1. substitutional Al at a Si dangling-bond site with two C and one N back bonds near the nitrided SiO2/4H-SiC(11-20) interface, 0.7 Å into the 4H-SiC from interface 2: HSE06 (remark: one site in one model; a hybrid's energy for a metal is a doubtful reference; not checked against measurements) passivation reaction energy (negative if exothermic) exchanging atoms with fcc Al and Si (Fermi level at mid-gap of 4H-SiC) -1.13 eV
2. Si dangling bond (backed by two Si and one O) with Al in place of the Si near the interface of SiO2 on Si0.75Ge0.25(001) strained to Si, 0.8 Å into the Si0.75Ge0.25 from interface 2: r²SCAN (remark: one site in one model; not checked against measurements) passivation reaction energy (negative if exothermic) exchanging atoms with fcc Al and Si (Fermi level at mid-gap of Si0.75Ge0.25) -1.16 eV